| Compound | Space group | Case | Functional | Remark | Result |
|---|---|---|---|---|---|
| MnIn2Zr2S6 | C2/m | - | DFT-r2SCAN | - | vibrational free energy F_vib at T = 50 K 29 meV/atom; vibrational free energy F_vib at T = 100 K 24 meV/atom; vibrational free energy F_vib at T = 200 K 1 meV/atom; vibrational free energy F_vib at T = 298 K -32 meV/atom; vibrational free energy F_vib at T = 600 K -178 meV/atom; vibrational free energy F_vib at T = 1000 K -430 meV/atom |
| InGa3As4 | No. 215 | inner-shell 3d5/2 electrons of As atoms | DFT-HSE06 | - | EB referred to the valence-band maximum (VBM) 39.99 eV |
| Ba2Sc2O5 | No. 46 | - | DFT-r2SCAN | signs depend on the cell's orientation | d15 coefficient -5.9 pC/N; d24 coefficient -1.4 pC/N; d31 coefficient -6.7 pC/N; d32 coefficient 1.9 pC/N; d33 coefficient 2.9 pC/N |
| α-SrUO4 | - | at 300 kelvin | DFT-r2SCAN | - | wavenumber below which vibrational modes carry 50% of the heat current 76 cm⁻¹; wavenumber below which vibrational modes carry 90% of the heat current 333 cm⁻¹ |